First-principles data

crystal  space group  case  functional  remark  result
wolframite-type InNbO4  -  [100], [010] shear strain component = +1.5%  PET-MAD-S 1.6 (machine-learned potential)  -  strain-induced change in total energy 0.404 meV/atom; shearing stress 0.760 GPa
Ca3N2  P-3m1  +2.4% (10-10) biaxial strain, out-of-plane dimension fixed  DFT (r2SCAN)  -  strain-induced change in total energy 9.038 meV/atom; direction-averaged in-plane stress σip (positive for tension) 3.334 GPa
ZnSe  -  uniaxial ε_[110] = +2.25%, ε⊥ = 0  CHGNet 0.3.0 (machine-learned potential)  -  strain-induced change in total energy 2.567 meV/atom; applied uniaxial stress (σ > 0 for tension) 1.532 GPa
B2NP  Pmc21  +3.6% biaxial strain in the (001) plane  rSCAN  -  strain-induced change in total energy 40.55 meV/atom; direction-averaged in-plane stress σip (positive for tension) 19.65 GPa
Tl2PdHgCl6  C2/m  [001], [010] shear strain component = +4.5%  DFT (r2SCAN)  -  strain-induced change in total energy 1.407 meV/atom; shearing stress 0.345 GPa
Si5C3Ge2  I-4m2  -0.8% biaxial strain in the (001) plane  HISS  doubtful  strain-induced change in total energy 1.619 meV/atom
Ca2In2S5  P-3m1  -1.6% (0001) biaxial strain  DFT (LDA)  -  strain-induced change in total energy 3.802 meV/atom; direction-averaged in-plane stress σip (positive for tension) -1.635 GPa
BeZnSe2  P3m1  uniaxial strain ε = -1.5% along [0001]  DFT (r2SCAN)  -  strain-induced change in total energy 2.098 meV/atom; applied uniaxial stress (σ > 0 for tension) -2.235 GPa
KAgC2  P4/mmm  -1.5% (110) biaxial strain  DFT (r2SCAN)  -  strain-induced change in total energy 5.996 meV/atom; direction-averaged in-plane stress σip (positive for tension) -2.792 GPa
Ti2NbV2Fe  C2/m  -4.5% biaxial strain in the (100) plane, other dimensions held  hybrid DFT (HSE06)  -  strain-induced change in total energy 88.44 meV/atom; direction-averaged in-plane stress σip (positive for tension) -23.37 GPa
InGaO3 II  -  [0001], [11-20] shear strain component = +0.75%  r²SCAN+D4  -  strain-induced change in total energy 0.206 meV/atom; shearing stress 0.772 GPa
chalcopyrite CdSiAs2  -  +2% (100) biaxial strain, out-of-plane dimension fixed  mBEEF  -  strain-induced change in total energy 7.704 meV/atom; direction-averaged in-plane stress σip (positive for tension) 2.741 GPa